Calculated properties

Within r2SCAN+rVV10, the reaction Ru(tmm)(CO)3 → C7H5O3Ru* + H* (by C-H scission; Ru(tmm)(CO)3 = tricarbonyl(trimethylenemethane)ruthenium) at a full inhibitor layer of (3-aminopropyl)triethoxysilane (bound by APTES → SiC9H22NO3* + ½ H2; 1.3 per nm²) on clean Ru(0001) (supercell area of 1.57 nm²) is found to have a Bader charge on the reacting Ru atom in the transition state of 0.10 e, a Bader charge on the reacting C atom in the transition state of -0.34 e and a Bader charge on the reacting H atom in the transition state of -0.05 e.